Computed values

With SG4, we obtain for the (10-10) surface of V3Ag2S6Te (space group P-62m, #189) (14.1 Å film) a WF of 4.5 eV.